compound & symmetry & method & remark & result \\
\hline
Ge$_{4}$SnSiN$_{8}$ & Pm & PBE & - & average bond length from Si to its 4 closest atoms 1.800 Å; average bond length from Sn to its 4 closest atoms 2.001 Å \\
Sn$_{2}$Mg$_{4}$SiGeN$_{8}$ & P1 & PBEsol & - & average bond length from Si to its 4 closest atoms 1.778 Å \\
Si$_{5}$Ge$_{11}$ & Pm & r2SCAN & - & average bond length from Si to its 4 closest atoms 2.394 Å \\
SiGe2N4 & P21/m & PBEsol & - & average bond length from Si to its 4 closest atoms 1.749 Å; average bond length from Ge to its 4 closest atoms 1.836 Å \\
Ti2SiO6 & C2 & PBE & - & average bond length from Si to its 4 closest atoms 1.636 Å; average bond length from Ti to its 4 closest atoms 1.816 Å \\
SnSiO$_{4}$ & C222$_{1}$ & PBEsol & doubtful & average bond length from Si to its 4 closest atoms 1.645 Å \\
SnCaSiO$_{5}$ & C2/c & PBEsol & - & average bond length from Si to its 4 closest atoms 1.650 Å \\
SiGe$_{2}$P$_{4}$ & P2$_{1}$/m & PBE & - & average bond length from Si to its 4 closest atoms 2.284 Å; average bond length from Ge to its 4 closest atoms 2.377 Å \\
SnMg$_{2}$SiN$_{4}$ & Pc & PBEsol & - & average bond length from Si to its 4 closest atoms 1.784 Å \\
SiGeN2O & P21 & PBE & - & average bond length from Si to its 4 closest atoms 1.717 Å; average bond length from Ge to its 4 closest atoms 1.828 Å \\
Sn$_{2}$SiGe & Imm2 & PBE & - & average bond length from Si to its 4 closest atoms 2.582 Å \\
Sn$_{2}$ZrSiO$_{8}$ & Cm & PBE & - & average bond length from Si to its 4 closest atoms 1.632 Å; average bond length from Sn to its 4 closest atoms 1.943 Å \\
Si$_{3}$Ge & Cc & PBEsol & - & average bond length from Si to its 4 closest atoms 2.386 Å; average bond length from Ge to its 4 closest atoms 2.426 Å \\
Ge3Sn2Si3 & Cm & PBEsol & - & average bond length from Si to its 4 closest atoms 2.466 Å; average bond length from Sn to its 4 closest atoms 2.603 Å \\
TiSi2O6 & C2 & PBE & - & average bond length from Si to its 4 closest atoms 1.633 Å; average bond length from Ti to its 4 closest atoms 1.815 Å \\
SnSiGeO$_{6}$ & P2 & LDA & - & average bond length from Si to its 4 closest atoms 1.611 Å; average bond length from Ge to its 4 closest atoms 1.722 Å \\